* MgYAuGa (space group F-43m), under uniaxial strain of -1% in the [110] direction: DFT-HSE06 (remark: doubtful) DOS within ~0.2 eV of EF 0.303 states/eV per atom, ⟨vF⟩ 8.891 10⁵ m/s